Calculated properties

epsilon-FeSi, NSP calculation | r²SCAN | enthalpy of formation -0.27 eV/atom [experiment: FeSi (FeSi type, P213): formation enthalpy = -19.2 kcal/mol]
Sr4Hf3TiO12 [Im-3m, no. 229] | r2SCAN+rVV10 | enthalpy of formation -3.62 eV/atom
melilite-type Ba2CuGe2O7 | r²SCAN | enthalpy of formation -2.18 eV/atom
Cu3PdO6 [P2/m, no. 10] | r²SCAN | enthalpy of formation -0.56 eV/atom
beta-AgVO3 [Cm, no. 8] | r²SCAN | enthalpy of formation -1.87 eV/atom
LuAu2In [Fm-3m, no. 225] | r²SCAN | enthalpy of formation -0.73 eV/atom
Cu8In4Al4Te15S [P1] | HSEsol | enthalpy of formation -0.46 eV/atom
CaAl2Se2S2 [Cccm, no. 66] | HSE | enthalpy of formation -1.46 eV/atom
Sc3Bi2Se [Fddd] | r2SCAN+rVV10 | enthalpy of formation -1.15 eV/atom
Sn2O3 [R-3, no. 148] | r2SCAN+rVV10 | enthalpy of formation -1.67 eV/atom
ordered ZnTe0.75Se0.25 [I-42m, no. 121] | r2SCAN+rVV10 | enthalpy of formation -0.59 eV/atom
NbPd2Pt [Pmmn] | r²SCAN | enthalpy of formation -0.56 eV/atom